Calculated properties

compound, symmetry, lab value, method, result
InSb (indium antimonide), P4₂/mnm, "InSb (zincblende, F-43m): band gap = 0.18 eV (298 K)", r2SCAN+rVV10, calculated VBM–CBM gap 0.18 eV
ZnAl2Se4, Cm, -, DD-r2SCANH with spin-orbit coupling, DD-r²SCANH Eg(min. direct) − Eg(fundamental) 0.16 eV
RaRhCuH₆, R3m, -, r²SCAN, volume 11.8 Å³ per atom
MgGeBi₂, P3m1, -, r2SCAN+rVV10, formation energy per atom 0.01 eV atom⁻¹